Task: estimate the TASK result for CCr₃N₅Ti₃ [P3m1, No. 156].
Answer: D(E) averaged from about 0.4 eV below to about 0.4 eV above EF 0.335 states/eV per atom, electron spin polarization in an energy window around EF 37.97 % and maximum atom-resolved spin moment 3.132 μ_B

Task: estimate the mBEEF result for MnPtS₂ [R3̄m, No. 166] (no spin).
Answer: D(E) averaged from about 0.4 eV below to about 0.4 eV above EF 1.199 states/eV per atom

Q: What does r2SCAN give for Au₂Ca₅ [C2/c, No. 15] (-3.6% uniaxial strain along [010], other dimensions held)?
A: The D(E) averaged from about 0.4 eV below to about 0.4 eV above EF is 0.792 states/eV per atom, the strain energy is 6.598 meV/atom and the applied uniaxial stress (σ > 0 for tension) is -1.737 GPa.

Q: What does LDA give for Ag₆AlInMg₈ [I4/mmm, No. 139]?
A: The D(E) averaged from about 0.4 eV below to about 0.4 eV above EF is 0.302 states/eV per atom.

Q: What does vdW-DF-cx give for In2GaAs3 [C2/m] (+1% biaxial strain in the (001) plane)?
A: The D(E) averaged from about 0.4 eV below to about 0.4 eV above EF is 0.318 states/eV per atom.

Q: What does r2SCAN+D3(BJ) give for Pt₃S₃SeTe₄Ti [Cm, No. 8] (+2.4% biaxial strain in the (100) plane)?
A: The D(E) averaged from about 0.4 eV below to about 0.4 eV above EF is 0.297 states/eV per atom, the strain energy is 10.63 meV/atom and the average in-plane stress (σxx + σyy)/2 (tensile > 0) is 3.095 GPa.

Task: estimate the optB88-vdW result for Ta₃Te₈W [P6̄m2, No. 187] (at 2 GPa).
Answer: D(E) averaged from about 0.4 eV below to about 0.4 eV above EF 0.576 states/eV per atom

Task: estimate the LDA result for Zr2CrHf2Mn [Cmcm].
Answer: D(E) averaged from about 0.4 eV below to about 0.4 eV above EF 1.149 states/eV per atom

Task: estimate the mBEEF result for K2VBr6 [Fm-3m] (no spin).
Answer: D(E) averaged from about 0.4 eV below to about 0.4 eV above EF 0.843 states/eV per atom

Q: What does PBEsol give for GeMg₂SiSr₂ [P4mm, No. 99]?
A: The D(E) averaged from about 0.4 eV below to about 0.4 eV above EF is 0.168 states/eV per atom.

Q: What does r2SCAN give for CuPd₉Sn₂ [P4/mmm, No. 123] (-2% uniaxial strain along [110])?
A: The D(E) averaged from about 0.4 eV below to about 0.4 eV above EF is 0.751 states/eV per atom, the strain energy is 2.321 meV/atom and the applied uniaxial stress (σ > 0 for tension) is -2.662 GPa.

Q: What does r2SCAN give for AgAl₅IrY [C2/m, No. 12] (+2% uniaxial strain along [010])?
A: The D(E) averaged from about 0.4 eV below to about 0.4 eV above EF is 0.311 states/eV per atom, the strain energy is 2.605 meV/atom and the applied uniaxial stress (σ > 0 for tension) is 2.236 GPa.

Task: estimate the r2SCAN+D3(BJ) result for GeNb₂Sn₃ [Fdd2, No. 43] (+2.4% uniaxial strain along [001]).
Answer: D(E) averaged from about 0.4 eV below to about 0.4 eV above EF 0.493 states/eV per atom

Task: estimate the r2SCAN result for C₈NbSi₄TaW₂ [Cm, No. 8].
Answer: D(E) averaged from about 0.4 eV below to about 0.4 eV above EF 0.307 states/eV per atom

Task: estimate the PBEsol result for In₂S₆Ta₃ [R32, No. 155].
Answer: D(E) averaged from about 0.4 eV below to about 0.4 eV above EF 0.262 states/eV per atom

Task: estimate the HSE06 result for NiPtAg4Cu10 [Pm].
Answer: D(E) averaged from about 0.4 eV below to about 0.4 eV above EF 0.264 states/eV per atom

Q: What does r2SCAN give for AuPd₃Sb₆Sn₂ [R3̄, No. 148]?
A: The D(E) averaged from about 0.4 eV below to about 0.4 eV above EF is 0.433 states/eV per atom.

Q: What does SCAN+rVV10 give for Ni₂Si₃W [Pmc2₁, No. 26]?
A: The D(E) averaged from about 0.4 eV below to about 0.4 eV above EF is 0.232 states/eV per atom.

Q: What does LDA give for As₄Co₄Y₃ [Immm, No. 71]?
A: The D(E) averaged from about 0.4 eV below to about 0.4 eV above EF is 0.761 states/eV per atom.

Q: What does r2SCAN give for Co₄HfIn₄Pt₄Zr₃ [P4̄3m, No. 215] (spins tetrahedral)?
A: The D(E) averaged from about 0.4 eV below to about 0.4 eV above EF is 0.276 states/eV per atom and the maximum atom-resolved spin moment is 1.790 μ_B.

Task: estimate the r2SCAN result for HfBi2 [Pnma].
Answer: D(E) averaged from about 0.4 eV below to about 0.4 eV above EF 0.286 states/eV per atom

Q: What does optB88-vdW give for BaMgInGa2 [F222]?
A: The D(E) averaged from about 0.4 eV below to about 0.4 eV above EF is 0.346 states/eV per atom.

Task: estimate the r2SCAN result for Ge₂Mn [P4/mmm, No. 123] (spins alternating (110) planes).
Answer: D(E) averaged from about 0.4 eV below to about 0.4 eV above EF 0.545 states/eV per atom, maximum atom-resolved spin moment 2.854 μ_B and ΔE vs. FM start -50.70 meV per Mn atom

Task: estimate the SCAN+rVV10 result for Ti12Cu3Ni [I4/mmm].
Answer: D(E) averaged from about 0.4 eV below to about 0.4 eV above EF 1.027 states/eV per atom

Task: estimate the HSE06 result for MgPt₄ZnZr₂ [R3m, No. 160] (R3m order with 50% unlike pairs).
Answer: D(E) averaged from about 0.4 eV below to about 0.4 eV above EF 0.425 states/eV per atom

Q: What does PBEsol give for As₄Ga₈N₃Sb [P3m1, No. 156]?
A: The D(E) averaged from about 0.4 eV below to about 0.4 eV above EF is 0.139 states/eV per atom.

Task: estimate the PBEsol result for AuBr₆Cu [P3, No. 143].
Answer: D(E) averaged from about 0.4 eV below to about 0.4 eV above EF 0.780 states/eV per atom and energy relative to the ordered R3̄ structure 8.507 meV/atom

Task: estimate the r2SCAN result for F₃InNb [Pm3̄m, No. 221] (remark: doubtful: a missing or small moment may come from starting with too little spin, or none).
Answer: D(E) averaged from about 0.4 eV below to about 0.4 eV above EF 1.125 states/eV per atom

Q: What does LDA give for Pd4ZnO8 [R-3m]?
A: The D(E) averaged from about 0.4 eV below to about 0.4 eV above EF is 0.553 states/eV per atom.

Task: estimate the LDA result for Nb₃S₆Se₂V [P3m1, No. 156].
Answer: D(E) averaged from about 0.4 eV below to about 0.4 eV above EF 0.687 states/eV per atom, electron spin polarization in an energy window around EF -3.10 % and maximum atom-resolved spin moment 0.712 μ_B

Task: estimate the PBEsol result for Al₅Ge₄Rh₂SnY₆ [Amm2, No. 38].
Answer: D(E) averaged from about 0.4 eV below to about 0.4 eV above EF 0.367 states/eV per atom

Q: What does r2SCAN give for β-NbPt₃ (-3.6% biaxial strain in the (010) plane, other dimensions held)?
A: The D(E) averaged from about 0.4 eV below to about 0.4 eV above EF is 0.439 states/eV per atom, the strain energy is 91.25 meV/atom and the average in-plane stress (σxx + σyy)/2 (tensile > 0) is -28.31 GPa.